DFT results

With r2SCAN+rVV10, we obtain for the reaction O-SiHCl2* + O3 → O-SiCl2(OOOH)* (oxidant's insertion; following O-H* + SiHCl3 → O-SiHCl2* + HCl; the grafted Si is bonded to one O of the surface) on hydroxylated α-cristobalite SiO2(101) with 4.9 single silanols per nm² (A = 1.63 nm² per surface cell) a R(Si-O) in the transition-state geometry, new bond of 3.46 angstrom, a R(H-O) in the transition-state geometry, new bond of 1.32 angstrom, a transition-state interatomic distance of the Si–H bond broken in the reaction of 1.65 angstrom and a lower limit of the transition-state imaginary frequency of 841 1/cm.